Simulation summary

At the PET-OMAD-S (machine-learned potential) level, Sc12Ir2TeSe3 (P-6) shows a v_t (polycrystal) of 2.507 km/s and a Debye temperature from elastic constants of 307.3 K.

According to MACE-MPA-0 (machine-learned potential), NbW3Rh4Ni8 (I4/mmm) has a v_t (polycrystal) of 2.977 km/s and a Debye temperature from elastic constants of 421.5 K.

According to PET-OMAD-S (machine-learned potential), Cu3SbTeSe3 (Cm) has a v_t (polycrystal) of 1.728 km/s and a Debye temperature from elastic constants of 202.9 K.

At the PET-OMat-S (machine-learned potential) level, KMgSbBr4Cl2 (C2) shows a v_t (polycrystal) of 1.316 km/s and a Debye temperature from elastic constants of 134.9 K.

At the PET-OMat-S+D3(BJ) (machine-learned potential) level, RbPt2Se2S (C2/m) shows a v_t (polycrystal) of 1.415 km/s and a Debye temperature from elastic constants of 160.7 K.

According to PET-OMAD-S (machine-learned potential), VWIrRh5 (Amm2) has a v_t (polycrystal) of 3.183 km/s and a Debye temperature from elastic constants of 442.7 K.

At the PET-OMat-S (machine-learned potential) level, Mn4Al4Si3Ge (I4mm) shows a v_t (polycrystal) of 3.738 km/s and a Debye temperature from elastic constants of 513.3 K.

At the GGA-PBEsol level, Ba3Ca3As4P2 (R32) shows a v_t (polycrystal) of 2.451 km/s and a Debye temperature from elastic constants of 262.3 K.

At the EAM (force field) level, Ag5PdAl (P1) shows a v_t (polycrystal) of 1.887 km/s and a Debye temperature from elastic constants of 248.2 K.

At the PET-MAD-S 1.6 (machine-learned potential) level, Ba3CaTe2Se2 (Cmmm) shows a v_t (polycrystal) of 2.151 km/s and a Debye temperature from elastic constants of 212.2 K.

According to GGA-PBEsol, YAgS2 (P2/m) has a v_t (polycrystal) of 2.176 km/s and a Debye temperature from elastic constants of 258.2 K.

At the MACE-MPA-0 (machine-learned potential) level, La2Co2PbGe3Si2 (C2) shows a v_t (polycrystal) of 2.378 km/s and a Debye temperature from elastic constants of 293.7 K.

According to MACE-MPA-0 (machine-learned potential), RbKBa4Bi2O10 (C2/m) has a v_t (polycrystal) of 2.242 km/s and a Debye temperature from elastic constants of 275.1 K.

At the SevenNet-l3i5 (machine-learned potential) level, Sr3Zn6Al3Si2Ge (C2) shows a v_t (polycrystal) of 2.096 km/s and a Debye temperature from elastic constants of 256.9 K.

According to GGA-PBEsol, CrSnO4 (I-4m2) has a v_t (polycrystal) of 2.887 km/s and a Debye temperature from elastic constants of 423.0 K.

According to PET-MAD-S 1.6 (machine-learned potential), Sc3RuGa2AlZn2 (Amm2) has a v_t (polycrystal) of 2.869 km/s and a Debye temperature from elastic constants of 367.7 K.

According to PET-OMat-S (machine-learned potential), Sc3TiNiPd3 (C2/c) has a v_t (polycrystal) of 2.183 km/s and a Debye temperature from elastic constants of 284.2 K.

At the PET-OMat-S+D3(BJ) (machine-learned potential) level, Cs7NaTe8 (Cm) shows a v_t (polycrystal) of 1.228 km/s and a Debye temperature from elastic constants of 116.5 K.

At the PET-OMAD-S (machine-learned potential) level, TaNbV10 (C2/m) shows a v_t (polycrystal) of 1.590 km/s and a Debye temperature from elastic constants of 224.9 K.

According to rigid-ion Morse (force field), MgZnAl4O8 (Amm2) has a v_t (polycrystal) of 4.902 km/s and a Debye temperature from elastic constants of 799.7 K.

According to GGA-PBEsol, Nb2Mn3Al (P63/mmc) has a v_t (polycrystal) of 2.811 km/s and a Debye temperature from elastic constants of 397.8 K.

At the PET-OMat-S (machine-learned potential) level, Cd2MgZn5Te8 (Cm) shows a v_t (polycrystal) of 1.846 km/s and a Debye temperature from elastic constants of 193.9 K.

At the PET-OMAD-S (machine-learned potential) level, HfZr3Pt4Pd8 (I4/mmm) shows a v_t (polycrystal) of 2.603 km/s and a Debye temperature from elastic constants of 345.5 K.

At the r²SCAN level, InAl3As2P2 (Pmm2) shows a v_t (polycrystal) of 3.437 km/s and a Debye temperature from elastic constants of 401.0 K.